crystal; space group; case; functional; paramagnetic bandgap E_g from DMFT in the frontier-band subspace [eV]; persistent on-site moment m_loc with the frontier bands treated in DMFT [μ_B]
tetragonal Y2Mo2O7; No. 88; bands: r2scan, kelvin: 600; r2SCAN+DMFT on the frontier bands at 600 K, paramagnetic; 1.6; 2